Computed values

| Compound | Space group | experimental value | Method | Theoretical bandgap [eV] |
|---|---|---|---|---|
| TaPt | P4/nmm, tetragonal | TaPt (phase not stated): band gap 0 eV (a metal, no gap) | LDA | 0.00 |